* VSnO4 (I41md), (110) surface, 13.9 Å film: BEEF-vdW E_vac − EF 5.77 eV
* HfAuAl (11-20) (P63/mmc), 8.9 Å thick film: DFT (LDA) E_vac − EF 4.49 eV
* Mn4GeS8 (F-43m), (001) surface, 9.3 Å film: DFT (LDA) E_vac − EF 5.00 eV
* Au5Cu (10-10) (P-62m), 8.5 Å thick film: DFT (r2SCAN) E_vac − EF 5.00 eV
* dinickel silicide (Ni2Si) (P-62m), (10-10) slab, 5.5 Å thick film: DFT (r2SCAN) E_vac − EF 4.99 eV [experiment: Ni2Si (Pnma): work function = 4.9 eV]
* Fe3Co2Ni (110) (P4mm), 6.9 Å thick film: hybrid DFT (HSE06) E_vac − EF 4.12 eV
* TbAg2Si2 (100) (I4/mmm), 4.1 Å thick film: mBEEF E_vac − EF 4.15 eV
* TaWSi (010) (Ima2), 9.0 Å thick film: vdW-DF-cx E_vac − EF 3.74 eV
* Y6C2PS3 (C2/m), (010) surface, 5.6 Å film: DFT (PBEsol) E_vac − EF 2.79 eV
* L21 ScPt2In (110), 4.6 Å thick film: DFT (r2SCAN) (remark: doubtful) E_vac − EF 3.96 eV
* NbRu3Ge2 (110) (P4/mmm), 10.6 Å thick film: TASK E_vac − EF 4.14 eV
* CaPt2Ga2, (100) film, about 8 Å thick (on the ordered crystal's own axes), with Eu for the outermost Ca: DFT (PBEsol) E_vac − EF 3.86 eV
* Y2CuAs2 (11-20) (P63/mmc), 8.1 Å thick film: DFT (r2SCAN) E_vac − EF 3.66 eV
* CoPt5 (110) (P4/mmm), 7.7 Å thick film: DFT (PBEsol) E_vac − EF 5.58 eV
* YFe4As2 (P42/mnm), (100) surface, 10.7 Å film: hybrid DFT (HSE06) (remark: doubtful) E_vac − EF 4.71 eV
* TiPd2In (10-10) (P63/mmc), 11.4 Å thick film: DFT (r2SCAN) E_vac − EF 4.47 eV
* InAl8 (100) (I4/mmm), 13.2 Å thick film: MS1 E_vac − EF 4.12 eV
* manganese disulphide (MnS2), neutral vacancy on the S sublattice in a sheet, 36-atom simulation cell: HISS (remark: doubtful: this k-mesh is coarse for a metal) E_vac − EF 6.46 eV
* Zr5GaSn2 (101) (I4/mcm), 12.2 Å thick film: DFT (PBEsol) E_vac − EF 3.67 eV
* TiRh8, (110) film, t_film ≈ 11 Å, surface ∥ parent {100}_cubic, outermost Rh → Pt: vdW-DF2 E_vac − EF 5.18 eV
* La4CoTe2 (100) (I4/mmm), 9.7 Å thick film: DFT (r2SCAN) E_vac − EF 2.61 eV
* MgAg3Ga3 (0001) (R-3), 10.4 Å thick film: r2SCAN+D3(BJ) E_vac − EF 4.43 eV
* TiPtSe4, In substituting for Ti in a sheet, 1 in 6: vdW-DF3-opt1 E_vac − EF 5.61 eV
* Ir3RhAl4 (100) (I4/mmm), 4.2 Å thick film: r2SCAN+SOC E_vac − EF 4.97 eV
* CaNiSi3 (I4mm), (100) surface, 8.1 Å film: BEEF-vdW E_vac − EF 4.28 eV
* ZrIrPdAl (F-43m), (110) surface, 9.0 Å film: DFT (PBEsol) E_vac − EF 4.17 eV
* Pd4NiIn5 (110) (P4/mmm), 9.0 Å thick film: hybrid DFT (HSE06) E_vac − EF 4.48 eV
* iridium monoboride (IrB), (100) film, thickness of about 8 Å, with substitution of the outermost Ir by Rh: hybrid DFT (HSE06) E_vac − EF 5.06 eV
* TiCoNiZn (100) (I-4m2), 3.8 Å thick film: hybrid DFT (HSE06) E_vac − EF 4.17 eV
* Pd2In (110) (C2/m), 14.7 Å thick film: DFT (r2SCAN) E_vac − EF 4.39 eV
* Mg4In3 (0001) (P63/m), 10.6 Å thick film: DFT (PBEsol) E_vac − EF 3.75 eV
* Fe4CoGa2 (0001) (R-3m), 11.6 Å thick film: DFT (PBEsol) E_vac − EF 4.38 eV